First-principles data

r2SCAN run on amorphous InGaZnO4 (cooled at 3 K/ps), O atom (bonded to 2 In and 1 Ga at 1.83 to 2.14 Å), defect-free, quenched sample 2 (remark: such values missed their lab check; a learned potential made the glass) finished: quadrupole coupling C_Q of ¹⁷O = 5.66 MHz, field-gradient asymmetry η = 0.49
scalar-relativistic CCSD(T) run on an isolated pair of neutral S and In atoms, lowest electronic state found, classical scattering by the repulsive part of the potential, by centre-of-mass energy (remark: not checked against measurements; the basis may hold a barely bound electron too tightly) finished: momentum-transfer cross section (at 3000 eV) = 0.623 Å²
r2SCAN run on amorphous oxide with a metal composition of In:Ga:Zn = 1:3:2, Zn atom (bonded to 4 O at 1.97 to 2.11 Å), pristine, quenched model 4 (remark: such values missed their lab check; a learned potential made the glass; the sign means little, as η is near 1) finished: quadrupole coupling C_Q of ⁶⁷Zn = 14.8 MHz, field-gradient asymmetry η = 0.93
transition-state theory on rev-vdW-DF2//r2SCAN+rVV10 run on bare TiN(100) slab, reaction [C6H3N3]H* + RuO4 → [C6H3N3]ORuO2(OH)* at a full inhibitor layer of benzotriazole (bound by benzotriazole → C6H4N3* + ½ H2; 5.0 per nm²), less one molecule per cell,, surface cell area 1.78 nm², p = 10 Pa (remark: not checked against measurements; the adsorbed precursor is ionized, so this holds only at about one per cell; with estimated vibrations) finished: log10 of the rate constant of the reaction from the adsorbed state in s⁻¹ (250 °C) = 3.3
r2SCAN run on tin-doped Hf0.5Zr0.5O2 in the polar Pca2_1 phase, Sn on 18.8% of cation sites, zero external stress, one Hf13Zr13Sn6O64 SQS supercell, one domain, index 1 for the long axis and 3 for the polar axis, pointing along P relative to fluorite (remark: not checked against measurements) finished: piezoelectric constant d33,f of a clamped film (along c) = -7.17 pm/V
CCSD(T)//PBE0-D3(BJ) run on the gas-phase reaction BMe3(PMe3) → BMe3 + PMe3 finished: bond dissociation enthalpy at 298 K = 72.7 kJ/mol
r2SCAN+rVV10 run on bare Mo(110) slab, reaction Hf(NMe2)4 → C8H23HfN4* + H* (by C-H scission; Hf(NMe2)4 = tetrakis(dimethylamido)hafnium) at a full inhibitor layer of butylphosphonic acid (bound by BuPO3H2 → PC4H10O3* + ½ H2; 5.9 per nm²), in-plane cell area 1.54 nm² (remark: not checked against measurements; a surface atom is drawn up, over an unknown barrier; from a constrained structure, not a true saddle; its electronic state is in doubt; the inhibitors move aside, over an unknown barrier) finished: transition-state energy (relative to the separated reactants) = 9.19 eV, activation barrier (from the adsorbed state) = 9.74 eV, shift of the transition-state energy by the inhibitor (inhibited less uninhibited surface, each at its best site) = 12.43 eV
optB88-vdW//r2SCAN+rVV10 run on bare Cu(111) slab, reaction [C2F3O2]* + HfCp(NMe2)3 → NMe2* + [C2F3O2]Hf(C5H5)(NMe2)2* (HfCp(NMe2)3 = (cyclopentadienyl)tris(dimethylamido)hafnium) at a full inhibitor layer of CF3COOH (bound by CF3COOH → C2O2F3* + ½ H2; 6.1 per nm²), in-plane cell area 1.48 nm² (remark: not checked against measurements; a surface atom is drawn up, over an unknown barrier; an unconfirmed saddle; its electronic state is in doubt; the adsorbed precursor is ionized, so this holds only at about one per cell) finished: activation barrier (from the adsorbed state) = 1.92 eV
transition-state theory on ωB97M-V//r2SCAN+rVV10 run on α-cristobalite SiO2(101) with 4.9 single silanols per nm², reaction O-AlMe2* + H → O-AlMe* + CH4 (ligand's removal by a hydrogen atom; following O-H* + AlMe3 → O-AlMe2* + CH4; the grafted Al is bonded to one O and one OH of the surface), 1.63 nm² cell (remark: not checked against measurements) finished: log10 of the rate of crossing the barrier in s⁻¹ (from the gas at 1 Torr, per free site, 100 °C) = -9.6, log10 of the rate of crossing the barrier in s⁻¹ (from the gas at 1 Torr, per free site, 200 °C) = -6.7, log10 of the rate of crossing the barrier in s⁻¹ (from the gas at 1 Torr, per free site, 300 °C) = -4.7, log10 of the rate of crossing the barrier in s⁻¹ (from the gas at 1 Torr, per free site, 400 °C) = -3.4
r2SCAN run on amorphous-phase In2O3, O atom (bonded to 4 In; 3.54 Å from the defect) at interstitial H (charge -1; as a hydroxyl; nearest metals In at 2.7 Å, In at 2.8 Å, In at 2.9 Å, In at 3.0 Å and In at 3.1 Å) (remark: not checked against measurements; a learned potential made the glass; it may ionize in a larger cell; metals trap two of the electrons, and in HSE06 such forms are almost never as stable as charge +1; without the cell's charged background, about 0.2 eV higher per unit of positive charge; with the core hole its sign may differ) finished: initial-state O 1s binding-energy shift (relative to its element's mean in the defect-free film) = -0.24 eV, initial-state O 1s binding-energy shift (relative to the same atom without the defect) = -0.27 eV
TASK run on near-interface Si vacancy in Si3N4/Si(001), 3.8 Å into Si from interface 2, 4-fold Si-coordinated site (remark: one site in one model; one charge is only metastable; includes a wider rearrangement of the stack; the same calculation in HSE06 missed its lab check) finished: transition level above valence band of Si (-1/-2) = 1.17 eV
ωB97M-V/SMD//B3LYP-D4 run on second intermediate in the aqueous cleavage of the Si-O bond of Si(OH)3-OSiH3 (a cluster model of SiO2) by water (helped by NH4⁺), 3 further explicit waters, etchant at 1 mol/L, associative path; at this point: adduct finished: Si-O Wiberg bond order (bond to the leaving group) = 0.32, intrinsic atomic orbital charge on the central Si = 1.88 e, intrinsic atomic orbital charge on the leaving O = -0.85 e
PBE0-D3(BJ)//ωB97X-D3(BJ) run on TeF(g) + e⁻ → Te(g) + F⁻(g) (remark: not checked against measurements) finished: thermochemical threshold energy at 0 K = 0.21 eV
rev-vdW-DF2 run on MoO(OH) adsorbed on Mo/Si-terminated tetragonal MoSi2(110) finished: net Bader charge on the adsorbate = -0.77 e, work function change on adsorption (one adsorbate per 1.25 nm²) = -0.28 eV, highest harmonic wavenumber of the adsorbate = 3716 cm-1
r2SCAN run on 4H-SiC [P63mc], Ti on Si's site next to interstitial O, 4H polytype, charge -2, Cs symmetry finished: mean distance from O to 3 Si neighbours (for the defect's O) = 1.788 Å, net spin moment = 0 μB
rev-vdW-DF2 run on gaseous W(C5H4tBu)2H2, from the crystal with space group P-1, 2 formula units per primitive cell, hypothetical packing copied from the Mo analogue finished: dipole moment = 0.96 D, mean W-C bond length = 2.298 Å
transition-state theory on r2SCAN+rVV10 run on OH-terminated wz-CoO(0001), 5.7 bridge-bonded OH per nm², a model for cobalt's native oxide, reaction [C4H9S]* + MoCl5 → Cl* + [C4H9S]MoCl4 at a full inhibitor layer of butanethiol (bound by BuSH + OH* → C4H9S* + H2O; 5.7 per nm²), surface cell area 1.40 nm², p = 10 Pa (remark: not checked against measurements; a higher saddle may lie on the way; from a constrained structure, not a true saddle; in the adsorbed product the ligand only bridges to the surface; its electronic state is in doubt; other bonds change too; with estimated vibrations) finished: log10 of the reverse rate constant in s⁻¹ (400 °C) = 10.7
r2SCAN run on LuCuSn [P63/mmc], r2SCAN structure finished: ballistic conductance per area (across the (0001) plane) = 0.223 ×10¹⁵ S/m², ballistic conductance per area (across the (10-10) plane) = 0.339 ×10¹⁵ S/m², ballistic conductance per area (across the (11-20) plane) = 0.348 ×10¹⁵ S/m², ballistic conductance per area (across the (10-11) plane) = 0.334 ×10¹⁵ S/m²
HSE06 ΔSCF on r2SCAN geometries run on amorphous oxide with a metal composition of In:Ga:Zn = 5:1:3, O atom (neighbours Zn at 1.96 Å (which has 4 O), In at 2.17 Å (6 O), In at 2.26 Å (6 O), In at 2.28 Å (6 O)), pristine, quenched model 1 (remark: not checked against measurements; a learned potential made the glass) finished: core-level O 1s binding-energy shift (relative to its element's mean in the defect-free film) = -0.02 eV
PBEsol at r2SCAN's lattice run on AlN, C-H pair (C_N–H_i), Cs-symmetric defect, net charge 0 finished: bond length C-H (at the defect) = 1.110 Å
r2SCAN-D4//ωB97X-D3(BJ) run on reaction MoO2FCl(g) → MoO2Cl(g) + F(g) (remark: not checked against measurements) finished: bond dissociation energy at 0 K = 5.74 eV
B3LYP-D4/C-PCM with no outer waters run on monoanion [La(OH)4(H2O)]⁻ in water solution, distorted trigonal bipyramidal, singlet finished: highest harmonic wavenumber = 3844 cm-1
DD-PBE0 run on two H sitting in one O vacancy of amorphous In-Ga-Zn oxide having In:Ga:Zn = 3:1:2 (remark: a learned potential made the glass; not checked against measurements; in r2SCAN it would probably ionise first at some sites; a larger cell would probably lower r2SCAN's barrier at some sites) finished: standard deviation over sites of the lowest single-hop barrier (charge 0, from two H on metals to one H on metal and a hydroxyl) = 0.26 eV
HSE06-D3(BJ)//r2SCAN+rVV10 run on bulk YF3 [Pnma], etch reaction YF3(s) + 2 pyridine(g) → YF3(py)2(g) (py = pyridine) (remark: only r2SCAN+rVV10 has a lab check's verdict) finished: overall reaction energy per atom removed = 1.98 eV